Simulation summary

PbBAsO5 (space group P31, trigonal) by r²SCAN → elastic constant C11 139 GPa, elastic constant C12 54.6 GPa, elastic constant C13 61.6 GPa, elastic constant C33 200 GPa, elastic constant C44 37.7 GPa, elastic constant C14 -1.1 GPa
Np2Mo3Si4 (space group P21/c, monoclinic) by r²SCAN → elastic constant C44 85.8 GPa, elastic constant C55 96.1 GPa, elastic constant C66 97.2 GPa, elastic constant C15 -12.6 GPa, elastic constant C25 -4.2 GPa, elastic constant C35 11.9 GPa
BaCrS2 (space group P4/nmm, tetragonal) by r²SCAN → elastic constant C11 99.4 GPa, elastic constant C12 61.3 GPa, elastic constant C13 20.5 GPa, elastic constant C33 104 GPa, elastic constant C44 17.2 GPa, elastic constant C66 47.7 GPa
Ba2SrPd9 (space group R-3m, rhombohedral) by r²SCAN → elastic constant C11 136 GPa, elastic constant C12 79.6 GPa, elastic constant C13 70.6 GPa, elastic constant C33 147 GPa, elastic constant C44 33.1 GPa, elastic constant C14 7.3 GPa
TaNbW (space group Fmm2, orthorhombic) by r²SCAN → elastic constant C44 77.2 GPa, elastic constant C55 59.1 GPa, elastic constant C66 37.1 GPa
LaMo2O6 (space group P21, monoclinic) by r2SCAN+U → elastic constant C44 64.3 GPa, elastic constant C55 51.6 GPa, elastic constant C66 45.0 GPa, elastic constant C15 1.4 GPa, elastic constant C25 15.1 GPa, elastic constant C35 -22.1 GPa
TaRu3 (space group I4/mmm) by r²SCAN → elastic constant C11 419 GPa, elastic constant C12 242 GPa, elastic constant C13 234 GPa, elastic constant C33 399 GPa, elastic constant C44 184 GPa, elastic constant C66 194 GPa
Sc3SeS2 (space group Immm) by r²SCAN → elastic constant C11 165 GPa, elastic constant C12 33.1 GPa, elastic constant C13 95.6 GPa, elastic constant C22 237 GPa, elastic constant C23 32.6 GPa, elastic constant C33 168 GPa
C24H16Cu4N30 (space group P-1, triclinic) by r2SCAN+rVV10 → elastic constant C24 -0.6 GPa, elastic constant C25 0.2 GPa, elastic constant C26 -7.6 GPa, elastic constant C34 -2.6 GPa, elastic constant C35 -0.7 GPa, elastic constant C36 -1.6 GPa
CaPb (space group P4/mmm, tetragonal) by r²SCAN → elastic constant C11 73.5 GPa, elastic constant C12 17.9 GPa, elastic constant C13 20.9 GPa, elastic constant C33 87.8 GPa, elastic constant C44 19.2 GPa, elastic constant C66 17.4 GPa
Mg4AuIn2 (space group I4/mmm, tetragonal) by r²SCAN → elastic constant C11 89.4 GPa, elastic constant C12 32.3 GPa, elastic constant C13 40.8 GPa, elastic constant C33 74.3 GPa, elastic constant C44 23.3 GPa, elastic constant C66 28.2 GPa
Y6Co2Ga (space group Immm, orthorhombic) by r²SCAN → elastic constant C44 32.7 GPa, elastic constant C55 30.7 GPa, elastic constant C66 28.4 GPa
BiCuSnTe3 (space group P21/m, monoclinic) by r2SCAN+rVV10 → elastic constant C46 3.3 GPa
La3PS2 (space group Immm, orthorhombic) by r2SCAN+rVV10 → elastic constant C11 143 GPa, elastic constant C12 25.9 GPa, elastic constant C13 82.1 GPa, elastic constant C22 203 GPa, elastic constant C23 25.9 GPa, elastic constant C33 140 GPa
Sc6Ge2TeS3 (space group C2/m, monoclinic) by r²SCAN → elastic constant C46 -10.2 GPa
Fe3Au2 (space group I4/mmm, tetragonal) by r²SCAN → elastic constant C11 190 GPa, elastic constant C12 143 GPa, elastic constant C13 145 GPa, elastic constant C33 190 GPa, elastic constant C44 69.7 GPa, elastic constant C66 57.7 GPa